First-principles data

With DFT (PBEsol), we obtain for ordered Ba0.5Sr0.5Cd5 in P6/mmm, #191 a formation energy from the elements of -0.24 eV/atom.